First-principles data

Q: What does DFT-r2SCAN give for Hf4ZrN5 in R-3m?
A: The ρ(300 K) is 18.1 uOhm cm.

Task: estimate the r2SCAN+U result for trirutile Cr2WO6 (temperature: 900).
Answer: r2SCAN+U BTE 4ph share of heat-carrying phonon scattering at T = 900 K 8.5 % and r2SCAN+U BTE phonon MFP at 50% thermal conductivity accumulation at 900 K 36.4 nm